DFT results

TaTe2H (R3m), neutral H vacancy, 28-atom cell | r²SCAN+rVV10 | total magnetization of the cell 0.987 Bohr magnetons | max. atomic spin moment ms 0.119 Bohr magnetons
FrCu3S2 (P-3m1), neutral S-on-Cu antisite, 36-atom cell | DSH (remark: doubtful) | total magnetization of the cell 1 Bohr magnetons